GaN, substitutional magnesium impurity at the gallium site neighboring a hydrogen interstitial defect (Mg_Ga–H_i), charge 0, Cs symmetry, local vibrational mode: the highest of 4, mainly a stretch of N-H by r2SCAN meta-GGA -> ν_anh(0→1) of the uncoupled mode 3154 1/cm, first-overtone band position including anharmonicity 6143 1/cm, anharmonic fundamental ν01 after H → D isotopic substitution 2335 1/cm, anharmonic H/D frequency ratio 1.351, relative anharmonic correction to the harmonic frequency -4.8 %